Calculated properties

With r2SCAN, we obtain for Al₆CuRu (Fm3̄m, No. 225) an atomic volume of 14.2 A^3/atom.

With PBEsol, we obtain for AlAg₂Sr₂ (Immm, No. 71) (remark: without LO-TO splitting) a highest Γ-point phonon frequency of 233 cm^-1.

With HSE06, we obtain for Fe2SnSi (Immm) an atomic volume of 12.3 A^3/atom.

With LDA, we obtain for InPdPtY (F4̄3m, No. 216) an E_f of -0.91 eV/atom.

With r²SCAN+rVV10, we obtain for CrZr₂N (R3̄m, No. 166) a magnetic moment of 1.00 μ_B/atom.

With r²SCAN+rVV10, we obtain for ScHfAl (P4/nmm) a density of states N(E) averaged over approximately E_F ± 0.2 eV of 0.840 states/eV per atom.

Calculations on YTlSSe (P-6m2) with LC-ωPBE yield a calculated minimum vertical band gap of 7.349 eV, an isotropic shear modulus μ (Hill approximation) of 26.72 GPa, a Young's modulus (Voigt–Reuss–Hill average) of 67.59 GPa, a C11 of 86.01 GPa, a C12 of 29.70 GPa and a C13 of 28.15 GPa.

Calculations on Sr2Bi2O7 (Imma) (-2.4% uniaxial strain along [001], other dimensions held) with r2SCAN (remark: without LO-TO splitting) yield a highest Γ-point phonon frequency of 695 cm^-1.

Calculations on ZnMgO₂ (P4̄m2, No. 115) (-3% biaxial strain parallel to (001)) with PET-OMat-S (machine-learned potential) yield an energy relative to the unstrained structure of 8.653 meV atom⁻¹ and a mean biaxial stress (tension positive) of -3.881 GPa.

Calculations on PtZrSi (Pnma, No. 62) with r2SCAN yield an E_f of -1.24 eV/atom.

With PBEsol, we obtain for LiNbO3-type MgTiO3 (R3c) a lowest optical-branch frequency at the BZ center (negative for an imaginary mode) of 241.5 cm^-1, an average electronic part of the relative permittivity of 5.158, a κ_l,avg (300 K) of 11.41 W/(m·K), a phonon thermal conductivity κ_ph in the plane normal to c at 300 K of 11.58 W/(m·K), a κ_L,c(300 K) of 11.06 W/(m·K) and an average κ_L at 300 K (isotopically pure) of 11.53 W/(m·K). In the lab, MgTiO3 (R-3) shows a thermal conductivity of 7.53 W/(m K) (commercial dielectric ceramic grade).

With PBEsol, we obtain for InB₃N₃P (R3m, No. 160) (remark: doubtful: the cell is unstable against strain in DFT) a C11 of 212.4 GPa, a C12 of 230.0 GPa, a C13 of 83.11 GPa, a C33 of 578.9 GPa and a C44 of 83.44 GPa.